| Formula | Space group | Case | Functional | Remark | Result |
|---|---|---|---|---|---|
| Mg3Ir | P63/mmc | r2SCAN structure | r2SCAN with spin–orbit coupling + Boltzmann transport with a constant relaxation time | the same calculation in r2SCAN missed its lab check on Hall coefficients for a constant mean free path | ordinary Hall effect (OHE) coefficient in a weak a-axis magnetic field at 295 K (negative for electrons) 2.58 ×10⁻¹⁰ m³/C; normal Hall coefficient at 295 K in a weak magnetic field parallel to c (negative for n-type conduction) 5.02 ×10⁻¹⁰ m³/C; ordinary Hall effect (OHE) coefficient averaged over orientations at 295 K (weak field, negative for electrons) 3.40 ×10⁻¹⁰ m³/C |
| diamond-cubic Ge | Fd-3m | Sn on a lattice site adjacent to N on a lattice site, at the measured lattice, charge -1, atom: N with 2 Ge at 1.91 Å and 1 Sn at 2.14 Å, part of the defect | PBEsol ΔSCF on r2SCAN geometries | such values missed their lab check; one k-point can split like atoms by about 0.3 eV; less sure, as charge may have moved towards the hole | N 1s core-level shift with respect to N_Ge in the -1 charge state -0.30 eV |